Calculated properties

r2SCAN gives Ru (elemental ruthenium) (space group Fm-3m, cubic) ([100] tensile test at a constant confining pressure of 8 GPa, other stresses relaxed, stress and strain measured from the hydrostatically compressed state) a transverse strain (perpendicular to the load and to [010], at 1% tensile strain) of -0.3 %, a transverse strain (perpendicular to the load and to [010], at 2.5% tensile strain) of -0.8 %, a transverse strain (perpendicular to the load and to [010], at 5% tensile strain) of -1.5 % and a transverse strain (perpendicular to the load and to [010], at 7.5% tensile strain) of -2.1 %. PBEsol ΔSCF on r2SCAN+rVV10 geometries predicts that a C atom (in C2H5; bonded to 2 H and C, and to Zn of the surface) of reacted GaEt3 (split into C4H10Ga (on O) and C2H5 (on Zn)) on hydroxylated wurtzite ZnO(0001), with 5.6 bridging OH per nm² (coverage 0.92 per nm²) (remark: not checked against measurements; the slab has an unscreened polarization field; other products may be lower) has a core-level C 1s binding-energy shift (relative to C bonded to 2 H, C and Ga in gaseous GaEt3) of -3.16 eV. HSE06 gives interstitial Rh in wurtzite GaN (space group P63mc) (charge +2, spin 1/2, about Cs symmetry, nucleus: Ga with 4 N at 1.94 Å, 4.19 Å from the atom with the most spin) (remark: the isotropic part lacks core polarization) a principal ⁶⁹Ga hyperfine value (smallest in size) of 136 MHz, a principal ⁶⁹Ga hyperfine value (middle in size) of 136 MHz and a principal ⁶⁹Ga hyperfine value (largest in size) of 175 MHz. r2SCAN with half a core hole predicts that an O atom (neighbours Ga at 1.98 Å (which has 4 O), Zn at 2.11 Å (4 O), In at 2.12 Å (5 O), Ga at 2.22 Å (5 O); 2.39 Å from the defect) at an O vacancy (charge 0; the missing O was bonded to 3 In and 1 Ga; nearest metals In at 1.5 Å, Ga at 1.8 Å, In at 2.3 Å, In at 2.4 Å and Zn at 3.0 Å) in amorphous In-Ga-Zn oxide (In:Ga:Zn = 3:1:2) (1 eV broadening, energy scale calibrated to ZnO's measured peak) (remark: such values missed their lab check; a learned potential made the glass; it may ionize in a larger cell) has an onset of the O K-edge absorption (where the cross-section reaches 0.25 Mb) of 530.95 eV, a centroid of the O K-edge absorption (over 528 to 548 eV) of 538.52 eV, a peak energy of the O K-edge absorption (1st of 3 peaks) of 534.9 eV, a peak energy of the O K-edge absorption (2nd of 3 peaks) of 537.5 eV and a peak energy of the O K-edge absorption (3rd of 3 peaks) of 545.5 eV. HSE06 predicts that a complex of a Li atom occupying an Al lattice site and a H interstitial defect (Li_{Al}–H_{i}) in AlN (aluminium nitride) (charge +1, spin 1, about Cs symmetry, nucleus: N with 4 Al at 1.87 to 1.90 Å, 2.91 Å from the atom with the most spin, mean of 2 alike) (remark: the ground state is unsure) has a net p spin on the atom (in its PAW sphere) of 0.038 electrons. RPBE-D3//r2SCAN+rVV10 gives C2H4 on an unpassivated Si0.5Ge0.5(100) film surface, buckled dimers, primitive (2×2) reconstruction (coverage 0.82 × 10¹⁴ cm⁻², molecular state) (remark: the same calculation in r2SCAN+rVV10 missed its lab check; one random arrangement of the alloy) an adsorption energy (negative if bound) of -1.23 eV. rev-vdW-DF2 gives cyclo[C(CH3)(SiH2)CHCHCHCH] adsorbed on Si-terminated ZrSi2(021) (axes c < a < b) (remark: this method missed its lab check) a formation energy (against CH4(g), SiH4(g) and H2(g)) of 4.95 eV. binary-encounter-Bethe (BEB) theory on Hartree-Fock orbitals with an ωB97M-V threshold gives gaseous Se(OMe) (name: methoxoselenium) (remark: this method missed its lab check) a peak total electron-impact ionization cross section of 8.08 Å². r2SCAN predicts that Ga-site Cd at the 90° As-core Shockley partial in GaAs (gallium monoarsenide) (space group F-43m, cubic) (Burgers vector 1/6⟨112⟩, line along ⟨110⟩, glide plane (111), core structure: glide set, with the double-period reconstruction, one defect per 16.0 Å of line) (remark: this method missed its lab check in Si; includes the potential of a charged line, which depends on the cell) has a binding energy to the dislocation (positive if they attract, Fermi level 0.2 eV above the valence band) of 0.73 eV and a binding energy to the dislocation (positive if they attract, Fermi level 0.82 eV above the valence band) of 0.73 eV. r2SCAN+rVV10//rev-vdW-DF2 predicts that the reaction TiCpCl3* + SiH3* → TiCpCl2* + SiH3Cl* on Si-terminated C49-TiSi2(021) (axes a < c < b) (remark: the same calculation in rev-vdW-DF2 missed its lab check; an adsorbed state has a lower form, perhaps behind a barrier; a lower minimum lies just before the saddle; only an estimate, as no saddle converged) has an activation barrier from the separately adsorbed reactants of 1.44 eV. HSE06-D3//r2SCAN+rVV10 predicts that SiMe3Cl adsorbed on bare tetragonal SrTiO3(001), SrO-ended (coverage 0.83 per nm², reacted: split into SiC3H9 (on O) and Cl (on Sr), 1 Si-Cl bond opened) (remark: not checked against measurements; the real surface's reconstruction is left out; other products may be lower) has a reactive adsorption energy from the gas (negative if exothermic) of -3.09 eV. r2SCAN predicts that an O atom (neighbours Ga at 1.82 Å (which has 5 O), In at 2.08 Å (5 O), In at 2.27 Å (5 O); 3.35 Å from the defect) at an O vacancy with one H 2.7 Å away (charge 0; as H on metal; the missing O was bonded to 2 In and 2 Ga; the metals nearest to the vacant site are In at 1.9 Å, Ga at 2.1 Å, In at 2.2 Å, Ga at 2.5 Å and Ga at 3.6 Å) in amorphous oxide of In and Ga in the atomic ratio 2:1 (remark: a learned potential made the glass; this form is never the stable one in HSE06) has a net s spin on the atom (in its PAW sphere) of 0.004 electrons and a net p spin on the atom (in its PAW sphere) of 0.036 electrons. ωB97M-V/C-PCM//B3LYP-D4 predicts that HF-mediated Si–N bond cleavage in the Si(OH)3-NH2 cluster model of SiN_x in water (no further explicit solvent waters, etchant at 1 M, associative pathway) (remark: this method missed its lab check; ωB97M-V's Si-N barriers are far below those from measured etch rates) has a Gibbs energy barrier at 25 °C (largest rise from the reactants or any minimum reached first) of 19.8 kJ/mol and a log10 of the Eyring rate per bond in s⁻¹ (25 °C, 1 mol/L of etchant) of 9.3. PBEsol gives the Zn impurity on the (111) surface of Cu (copper) (space group Fm-3m, cubic) (unreconstructed vicinal (557), A-type steps, 12.4 Å terraces, Zn substituting for a mid-terrace surface Cu atom, one per 7.6 Å of step length) (remark: converged only to about 0.04 eV) a change in the work function from the clean surface's of 0.02 eV. PBEsol on HSE06 geometries gives a Rh atom occupying a Sn lattice site (Rh_{Sn}) in rutile tin(IV) oxide (charge +1, spin 1, about D2h symmetry, nucleus: Sn with 6 O at 2.06 to 2.07 Å, 4.77 Å from the atom with the most spin, mean of 4 alike) a net spin on the atom (in its Voronoi cell) of 0.000 electrons. r2SCAN+rVV10 gives S-covered CoSi2(111), Si-Co-Si trilayer terminated (16.4 S per nm², starting from the bare surface) (lateral cell area of 1.10 nm²) (remark: a rebuilt layer, which a real surface needn't reach; from a provisional projection) a mean ICOHP of the intact back bonds to Si before the modification (surface Co bonded to 1 S of the added atoms) of -1.99 eV and a mean ICOHP of the intact back bonds to Si after the modification (surface Co bonded to 1 S of the added atoms) of -2.01 eV. r2SCAN molecular dynamics gives the recoil ejection of WH from the surface of tungsten (110) (clean starting surface, added hydrogen coverage 1.2 nm⁻²) (single trajectory, E_recoil = 10.74 eV, whole-group kick of WH (shared ligands counted) outward along the normal, 10 W-W + 2 H-W anchoring bonds, W depth 1.10 Å below the highest atom, 0.85 nm² cell at 0 K, departing fragment = kicked atoms + attached ligands − anything broken off) a rise of the departing fragment (at 16.19 fs) of 0.53 Å, a rise of the departing fragment (at 33.79 fs) of 1.06 Å, a rise of the departing fragment (at 51.39 fs) of 1.53 Å, a rise of the departing fragment (at 73.39 fs) of 2.04 Å, a rise of the departing fragment (at 99.39 fs) of 2.53 Å and a rise of the departing fragment (at 131.92 fs) of 3.01 Å. r2SCAN+rVV10//rev-vdW-DF2 predicts that the dissociation of adsorbed CH3CH(CH3)NC(CH3)N into adsorbed CH3C(CH3)NC(CH3)N and H on Al/Ni-terminated NiAl(110) with 12.8 preadsorbed Al atoms per nm² (simulation cell of 0.94 nm² in the surface plane) (remark: the same calculation in rev-vdW-DF2 missed its lab check on clean surfaces' barriers; the surface itself rearranges) has an activation barrier from the adsorbed reactant of 1.64 eV, a reverse activation barrier from the separately adsorbed products of 0.54 eV and an energy of the transition state less that on the clean surface, both relative to the gas of -0.08 eV. r2SCAN with semicore states predicts that an In atom (bonded to 6 O at 2.10 to 2.33 Å) in amorphous In-Zn oxide (In:Zn = 5:1) (defect-free, quenched sample 7) (remark: such values missed their lab check, which had only other elements; a learned potential made the glass) has a quadrupole coupling C_Q of ¹¹⁵In of -184 MHz. r2SCAN predicts that Zn on N's site in Ti2AlN (space group P63/mmc) has a Bader charge of Zn of -1.34 e, a magnetic moment of Zn of 0 μB, a relaxation volume of 18.3 Å³ and a shortest Zn-Ti distance of 2.31 Å. HSE06 gives a Cu atom occupying a Si lattice site (Cu_{Si}) in beta-carborundum (3C polytype, charge 0, spin 3/2, about Td symmetry, nucleus: Si with 4 C at 1.86 to 1.89 Å, 3.09 Å from the atom with the most spin, mean of 12 alike) (remark: the isotropic part lacks core polarization) a principal ²⁹Si hyperfine value (smallest in size) of 3.79 MHz, a principal ²⁹Si hyperfine value (middle in size) of 5.10 MHz and a principal ²⁹Si hyperfine value (largest in size) of 5.27 MHz. LAK on r2SCAN geometries predicts that a Zn atom (bonded to 4 O; 3.41 Å from the defect) at an O vacancy (charge +2; the missing O was bonded to 4 In; nearest metals In at 2.1 Å, In at 2.2 Å, In at 2.5 Å, In at 2.6 Å and Zn at 3.4 Å) in amorphous In-Ga-Zn oxide (In:Ga:Zn = 10:1:1) (remark: such values missed their lab check; a learned potential made the glass) has a quadrupole coupling C_Q of ⁶⁷Zn of 22.7 MHz. RPBE ΔSCF on r2SCAN+rVV10 geometries gives a C atom (in C2H5Al; bonded to 3 H and Al) of reacted AlMe2Cl (split into C2H5Al (on Ta), H (on Ta) and Cl (on Ta)) on Ta(110) (clean surface) (adsorption density 0.81 nm⁻²) (remark: not checked against measurements; other products may be lower; a charge-transfer final state, so the main line may lie higher) a core-level C 1s binding-energy shift (relative to C bonded to 3 H and Al in gaseous AlMe2Cl, after adding the adsorbate-free surface's work function) of -1.60 eV. r2SCAN gives an In atom (with a share of the trapped electrons; neighbours O at 2.12, 2.16 and 2.25 Å; nearest metal Zn at 2.80 Å; 1.58 Å from the defect) at an O vacancy with one H 2.2 Å away (charge -1; as H on metal; the missing O was bonded to 2 In and 1 Zn; the metals nearest to the vacant site are In at 1.6 Å, Zn at 1.7 Å, In at 2.4 Å, Ga at 3.3 Å and In at 3.5 Å) in amorphous phase of In-Ga-Zn-O with 3:1:1 cation stoichiometry (remark: not checked against measurements; a learned potential made the glass; it may ionize in a larger cell; metals trap two of the electrons, and in HSE06 such forms are almost never as stable as charge +1; without the cell's charged background, about 0.2 eV higher per unit of positive charge; with the core hole its sign may differ) an initial-state In 1s binding-energy shift (relative to its element's mean in the defect-free film) of 0.18 eV and an initial-state In 1s binding-energy shift (relative to the same atom without the defect) of 0.56 eV.